Calculated properties

encounter complex in the gas-phase protolytic reaction of VCl4 with N2H4 yielding V(NH2NH)Cl3 and HCl, doublet state by PW6B95-D3(BJ)//ωB97X-D3(BJ) (remark: not checked against measurements) => ΔH_298 with respect to the isolated reactants -81.1 kJ mol⁻¹
monoclinic HfO2, W_{Hf}-V_{O} associate, O sublattice position coordinated by 3 Hf atoms, mean separation 2.08 Å, total spin magnetization 2 μB (charge state 0), 3 μB (charge state -1), metastable state of the 0 defect by DFT (r2SCAN) (remark: such energies were too low in their lab check) => vertical transition energy for radiative electron capture, initial charge state 0 0.13 eV, vertical optical ionization energy, electron to the conduction band, initial charge state -1 1.99 eV